Compound	System	Functional	Remark	Stable charge with the Fermi level at the VBM of amorphous ZrO2 [e]	Stable charge with the Fermi level at the CBM of amorphous ZrO2 [e]
O-vacancy defect near the interface of an amorphous ZrO2 film on amorphous Al2O3	distance to interface 1 = 0.6 Å, in a-ZrO2, Zr coordination number 3	TASK	one site in one model; shallow levels aren't counted; a lower structure may be missing	2	0.00